Compound, Space group, Theory, Result
Na4ScNp3N8, C2/m, r²SCAN, theoretical band gap with spin-orbit coupling 0.08 eV
cubic In₅AgTe₈, F-43m, r²SCAN+rVV10, states at the Fermi level per eV per atom of its element (Ag 4d) 0.037; states at the Fermi level per eV per atom of its element (In 5s) 0.001; states at the Fermi level per eV per atom of its element (In 5p) 0.002; states at the Fermi level per eV per atom of its element (Te 5s) 0.00; states at the Fermi level per eV per atom of its element (Te 5p) 0.067
Cu3Mg2SbO6, R-3c, r²SCAN shifted to the HSE06 gap, refractive index at 589 nm (across c) 2.27; refractive index at 589 nm (along c) 2.02
LiSrFeF6, P21/c, r²SCAN+U, nearest neighbours (Fe–F) 1.90 Å; nearest neighbours (Li–F) 1.91 Å; nearest neighbours (Sr–F) 2.42 Å